Q: What does HSE06 on r2SCAN geometries give for a Zn atom (bonded to 4 O; to 5 O without the defect; 3.30 Å from the defect) at interstitial H (charge +1; as a hydroxyl; nearest metals Ga at 2.3 Å, Ga at 2.6 Å, In at 2.8 Å, Zn at 2.9 Å and In at 3.0 Å) in amorphous InGaZnO4 (cooled at 3 K/ps) (remark: such values missed their lab check; a learned potential made the glass; includes a lasting rearrangement of the glass)?
A: The ⁶⁷Zn NMR quadrupolar coupling parameter C_Q is 24.7 MHz.

Q: What does r²SCAN give for a Zn atom (bonded to 4 O; 2.21 Å from the defect) at an O vacancy (charge +2; the missing O was bonded to 1 In, 1 Ga and 2 Zn; nearest metals Ga at 2.2 Å, Zn at 2.2 Å, Zn at 2.3 Å, In at 2.5 Å and Zn at 2.9 Å) in amorphous In-Ga-Zn oxide (In:Ga:Zn = 1:3:6) (remark: such values missed their lab check; a learned potential made the glass)?
A: The ⁶⁷Zn NMR quadrupolar coupling parameter C_Q is 23.4 MHz and the asymmetry parameter η of the electric field gradient tensor is 0.32.

Task: estimate the r²SCAN result for a Zn atom (with a share of the trapped electrons; neighbours O at 1.98, 2.04 and 2.14 Å; nearest metal Ga at 2.43 Å; 1.54 Å from the defect) at an O vacancy holding one H (charge -1; as H on metal; the missing O was bonded to 1 Ga and 2 Zn; nearest metals Zn at 1.5 Å, Ga at 1.6 Å, Zn at 1.9 Å, Ga at 3.2 Å and Zn at 3.2 Å) in non-crystalline Ga-Zn oxide of metal composition Ga:Zn = 1:2 (remark: such values missed their lab check; a learned potential made the glass; metals trap two of the electrons, and in HSE06 such forms are almost never as stable as charge +1).
Answer: ⁶⁷Zn NMR quadrupolar coupling parameter C_Q 24.8 MHz and asymmetry parameter η of the electric field gradient tensor 0.43

Q: What does HSE06 on r2SCAN geometries give for a Zn atom (bonded to 4 O; 3.74 Å from the defect) at interstitial H (charge +1; as a hydroxyl; nearest metals Zn at 2.3 Å, Zn at 2.4 Å, Zn at 2.5 Å, Zn at 2.6 Å and Zn at 3.1 Å) in non-crystalline In-Zn oxide of metal composition In:Zn = 1:5 (remark: such values missed their lab check; a learned potential made the glass)?
A: The ⁶⁷Zn NMR quadrupolar coupling parameter C_Q is 15.9 MHz.

Q: What does r²SCAN give for a Zn atom (bonded to 4 O at 1.86 to 2.04 Å) in non-crystalline Ga-Zn oxide of metal composition Ga:Zn = 2:1 (defect-free, melt-quenched sample 6) (remark: such values missed their lab check; a learned potential made the glass)?
A: The ⁶⁷Zn NMR quadrupolar coupling parameter C_Q is 23.2 MHz and the asymmetry parameter η of the electric field gradient tensor is 0.79.

Task: estimate the LAK on r2SCAN geometries result for a Zn atom (bonded to 4 O; 3.98 Å from the defect) (the higher in coupling of 2 such) at an O vacancy (charge +2; the missing O was bonded to 3 In and 1 Zn; nearest metals In at 2.2 Å, Zn at 2.4 Å, In at 2.4 Å, In at 2.5 Å and Zn at 2.8 Å) in a-InGaZnO (In:Ga:Zn = 2:1:3) (remark: such values missed their lab check; a learned potential made the glass).
Answer: ⁶⁷Zn NMR quadrupolar coupling parameter C_Q 40.8 MHz

Task: estimate the LAK on r2SCAN geometries result for a Zn atom (bonded to 4 O; 3.73 Å from the defect) at an O vacancy holding two H (charge 0; as two H on metals; the missing O was bonded to 4 In; nearest metals In at 2.1 Å, In at 2.3 Å, In at 2.4 Å, In at 2.8 Å and Zn at 3.7 Å) in non-crystalline In-Zn oxide of metal composition In:Zn = 2:1 (remark: such values missed their lab check; a learned potential made the glass).
Answer: ⁶⁷Zn NMR quadrupolar coupling parameter C_Q 26.2 MHz

Q: What does r²SCAN give for a Zn atom (neighbours O at 1.96, 2.04, 2.10 and 2.30 Å; H at 1.68 Å; nearest metal Zn at 2.67 Å; 1.68 Å from the defect) at interstitial H (charge -1; as H on metal; nearest metals Zn at 1.7 Å, Zn at 1.8 Å, Zn at 2.8 Å, Zn at 3.3 Å and Zn at 3.4 Å) in non-crystalline Ga-Zn oxide of metal composition Ga:Zn = 1:5 (remark: such values missed their lab check; a learned potential made the glass; usually not the lowest form at this charge)?
A: The ⁶⁷Zn NMR quadrupolar coupling parameter C_Q is -18.8 MHz and the asymmetry parameter η of the electric field gradient tensor is 0.24.